[SevenNet-l3i5 (machine-learned potential)] InAl4Sb5 (Cm): Debye temperature (elastic) = 202.5 K